Simulation summary

Crystal  Symmetry  Functional  Surface energy per unit area [J/m2]
ZrScC2(10-17) surface  No. 166  r2SCAN  1.82
hcp Sc(11-20) surface  No. 194  r2SCAN+rVV10  1.47
HgPd5Sb(113) surface  No. 123  r2SCAN  1.21
Al3Fe3Mn2(112) surface  No. 8  r2SCAN  1.79